Formula, Symmetry, Case, Theory, Remark, Result
VAl2Mo2C5, #160, -, DFT (r2SCAN), -, V/N 9.8 A^3/atom
Ba2Bi2Se7, #74, -, MS-B86bl, -, calculated electronic band gap 0.00 eV
K2NaUBr6, #225, -, SevenNet-0 (machine-learned potential), without LO-TO splitting, maximum zone-center phonon frequency (no LO-TO splitting) 174 cm-1
Pt2Pd3Cu, #123, -, DFT (r2SCAN), -, formation energy -0.06 eV/atom
Cu2ZnGeTe4, #82, [001] axis strained uniaxially by +1%, vdW-DF, -, V/N 30.9 A^3/atom
Hf3Ni4Ge4, Immm, -, PET-OMat-S (machine-learned potential), -, V/N 15.0 A^3/atom
Ru3PtNiAl5, #99, -, HSEsol+SOC, -, electronic DOS in a window of about ±0.2 eV centered on the Fermi energy 0.232 states/eV per atom
HfZr3O8, #1, +0.75% (001) biaxial strain, DFT (r2SCAN), -, maximum first-shell O–neighbour separation r_max 2.284 angstrom; strain perpendicular to the (001) plane -0.505 %